thermal ALD of Ir on Ir(100) using Ir(EtCp)(COD) and H2, doses: 10 Pa for 2 s then 100 Pa for 10 s, with 5 s purges, cod: 1,5-cyclooctadiene
functional: a mean-field microkinetic model on rev-vdW-DF2 (worse than guessing on published processes)
remark: this model missed its lab check; the model has no sink for the precursor's carbon, so any that stays limits growth; the precursor may go on decomposing, so the real window may end far lower; the film may be impure
lowest temperature of the ALD window (scanned from 50 to 400 °C): 300 °C

TiSi2 grown by thermal ALD on Si-terminated C49 TiSi2(021) (lattice axes ordered a < c < b) with the pulse sequence TiF4 → SiH4 → H2, doses: 10 Pa for 2 s then 100 Pa for 10 s then 100 Pa for 10 s, with 5 s purges
functional: a mean-field microkinetic model on optB88-vdW//rev-vdW-DF2 (worse than guessing on published processes)
remark: this model missed its lab check; some by-products' volatility is assumed; a dose's limit may be the assumed depth at some temperatures
lowest temperature of the ALD window (scanned from 50 to 400 °C): 125 °C
highest temperature of the ALD window (scanned from 50 to 400 °C): 400 °C